[perturbation theory (r2SCAN)] monoclinic Ag2ZnSiTe4 [Pc], temperature: 600, bands: hse06, carriers: electrons, doping: 19: electronic dielectric constant supplied to AMSET = 8.8
[perturbation theory (r2SCAN)] Sn4TeSe3 [Pm], temperature: 900, bands: hse06, carriers: electrons, doping: 19: electronic dielectric constant supplied to AMSET = 16.8